Computed values

formula & space group & functional & remark & energy of mixing from SnS2 and SnO2 in the Fd-3m structure [meV/atom] \\
\hline
orthorhombic OSSn & Imma & MN15 & doubtful: it includes the strain energy of another functional's geometry & 13.37 \\